## W3MoS7Se in P3m1
PBE+D3(BJ) results
formation energy: -0.9 eV/atom